First-principles data

Compound; Space group; Case; Theory; Remark; Result
Si2SSe3; Cm; substitutional I on the Se site (ISe) (site 1 of 3), 1 in 24; r2SCAN+D3(BJ); -; "net spin magnetization integrated over the cell 1 Bohr magnetons; largest atomic spin magnetic moment 0.141 Bohr magnetons"
SrRuSn3; I4mm; -; HSE06; doubtful: a reported test of magnetic order or of stability may not show what is said of it; density of states within about 0.4 eV of the Fermi energy 0.527 states/eV per atom